When a C atom (bonded to H and 2 C; one of 5 alike) of intact adsorbed benzaldehyde on amorphous Al$_2$O$_3$ surface with OH at an areal density of 7.2 nm⁻² (coverage 0.90 × 10¹⁴ cm⁻²) is calculated with r2SCAN ΔSCF on r2SCAN+rVV10 geometries (remark: not checked against measurements; one small patch, and a learned potential made the glass; the surface is metastable, as it has a lower form; less sure, as electrons probably drifted into a level that the hole pulls down), the core-level C 1s binding-energy shift (relative to C bonded to H and 2 C in gaseous benzaldehyde, a mean over 5 such atoms) is -0.04 eV and the final-state (screening) part of the C 1s shift (relative to C bonded to H and 2 C in gaseous benzaldehyde, a mean over 5 such atoms) is -0.88 eV.